DFT results

| Formula | Symmetry | Method | Average volume per atom [Å³ per atom] |
|---|---|---|---|
| NiAg3 | P4/mmm | PET-OMat-S (machine-learned potential) | 15.9 |
| Hf4Nb4AlIn | Cmmm | GGA-PBEsol | 19.2 |